InGaZnO4 in the amorphous phase, O atom (bonded to 2 In and 1 Zn; 2.89 Å from the defect) at an O vacancy (charge +2; the missing O was bonded to 1 In, 1 Ga and 2 Zn; nearest metals Zn at 1.9 Å, Ga at 2.1 Å, Zn at 2.5 Å, In at 3.0 Å and Ga at 3.1 Å) | HSE06 on r2SCAN geometries (remark: such values missed their lab check; a learned potential made the glass) | quadrupole coupling C_Q of ¹⁷O: 5.17 MHz